Compound; Space group; System; Functional; Remark; Result; experimental value
trigonal VAlBi; P3112; -; PBE; -; computed band gap 0.00 eV; -
tetragonal SnPbS2(1 1 0) surface; P4/mmm; t_film = 8.7 Å; PBEsol; -; electron affinity (EA) 3.64 eV; -
rhombohedral NaBiSeTe(11-20) surface; R3m; t_film = 4.4 Å; PBE; -; "mean NN distance 2.778 Å; geometric slab thickness excluding atomic radii 2.488 Å; min. internuclear distance 2.677 Å"; -
rhombohedral CsBe2BO3F2; R32; Cs_i⁰ center, 36-atom supercell; PBEsol; -; maximum change in position of a host atom 0.609 Å; -
triclinic MoTe4Br; P-1; 2D form, 2L; LDA; doubtful; hole effective mass mh* harmonically averaged over directions 0.583 m_0; -
zinc-blende GaP(1 1 0) surface; F-43m; t_film = 3.8 Å; RPBE; -; electron affinity (EA) 3.45 eV; electron affinity = 3.45 eV (single crystal, (110) face, cleaved surface, approximate preliminary value, photoemission)
monoclinic Hf4TiC5(1 0 0) surface; C2/m; t_film = 9.3 Å; PBE; -; density of states N(E) averaged over approximately EF ± 0.2 eV 0.500 states/eV per atom; -
cubic PbGe; F-43m; Sb_Ge center, 1 in every 16 substituted; MACE-MPA-0 (machine-learned potential); -; energy of substitution -0.31 eV; -
monoclinic Zr2Ti3N5; C2/m; V_Zr⁰ center, 30-atom supercell; revTPSS; -; density of states N(E) averaged over approximately EF ± 0.4 eV 0.315 states/eV per atom; -
hexagonal K3B2Ta3O12; P-62m; Ni_B center, 1 in every 4 substituted; LDA+U; -; "net spin magnetisation per cell 3 μ_B; largest single-site spin moment (m_max) 1.702 μ_B"; -
tetragonal HfZr2TiO8; I-4; -; LDA; -; volume 10.6 Å3/atom; -
pyrite-type NiAs2(0 0 1) surface; -; t_film = 5.8 Å; PBE; -; "mean NN distance 2.284 Å; geometric slab thickness excluding atomic radii 3.713 Å; min. internuclear distance 2.275 Å"; -